First-principles data

Within SevenNet-0 (machine-learned potential), Ti4VN5 (Immm, orthorhombic) is found to have a formation energy of -1.62 eV/atom.
A sheet of GaTe was studied in r²SCAN, where its electron affinity equals 3.70 eV.
Within GGA-PBE, Cr3GaB4 (Pmmm, orthorhombic) ((001) biaxial strain, ε = +2.4%) is found to have a density of states within about 0.2 eV of the Fermi level of 0.595 states/eV per atom.
Within GGA-PBE, Ba3Fe2O6 (I4/mmm, tetragonal) is found to have a magnetic moment of 0.79 μB/atom.
NbTi3O8 (P2/m, monoclinic) ((010) biaxial strain, ε = +2%) was studied in vdW-DF-cx (remark: doubtful), where its density of states within about 0.4 eV of the Fermi level equals 0.284 states/eV per atom.
VWO5 (Pmn21) was studied in GGA-PBEsol, where its computed band gap equals 0.00 eV.
Sr4AuInN2 (Amm2) (+1.2% uniaxial strain along [100]) was studied in GGA-PBEsol, where its lattice constant a equals 5.292 Å, its lattice constant b equals 3.713 Å, its lattice constant c equals 19.76 Å, its density equals 5.905 g/cm³, its mean distance to the nearest neighbour equals 2.631 Å and its shortest distance from In to its first shell of neighbours equals 2.898 Å.
Within DFT-LDA, SnPbO2 (Cm, monoclinic) is found to have a formation energy of -1.22 eV/atom.
Within GGA-PBE, AuGaSSe (I212121, orthorhombic) is found to have a density of 6.585 g/cm³, a mean distance to the nearest neighbour of 2.425 Å, a lattice constant a of 5.773 Å, a lattice constant b of 5.886 Å, a lattice constant c of 11.21 Å and a mean distance from the Au site to its 4 nearest neighbours of 2.586 Å.
Within GGA-PBEsol, InGa2P2As (P3m1, trigonal) (external pressure of 6 GPa) (remark: without LO-TO splitting) is found to have a highest zone-center phonon of 380 cm-1.
tetragonal perovskite CsAgF3 ((001) biaxial strain, ε = +1.5%) was studied in GGA-PBE, where its lattice constant a equals 6.681 Å, its lattice constant c equals 8.676 Å, its density equals 5.106 g/cm³, its mean distance to the nearest neighbour equals 2.326 Å, its shortest distance from Cs to its first shell of neighbours equals 3.219 Å and its longest distance from Cs to its first shell of neighbours equals 3.341 Å. In the lab, unstrained CsAgF3 (tetragonal distorted perovskite, I4/mcm) shows a = 6.489, c = 8.52 Å.
Mg14AlSb (P-6m2, hexagonal) ((10-10) biaxial strain, ε = -3.6%) was studied in SevenNet-l3i5 (machine-learned potential), where its energy relative to the unstrained cell equals 8.096 meV/atom and its mean in-plane stress, positive in tension equals -1.692 GPa.
Within GGA-PBE, ZnSiN2 (P3m1) (+1.5% biaxial strain in the (0001) plane) is found to have a strain normal to the (0001) plane of -0.625 %.
Within PET-OMat-S (machine-learned potential), Hf2VWMn4 (R-3m) is found to have a lowest optical phonon at the zone centre (negative if imaginary) of 121.0 cm⁻¹.
Within GGA-PBE, zinc-blende AlP (F-43m) is found to have a volume of 20.9 Å³/atom.
Within revTPSS, bcc elemental iron is found to have a magnetic moment of 2.20 μB/atom. In the lab, it shows a saturation moment per atom of 2.216 μB (extrapolated to 0 K).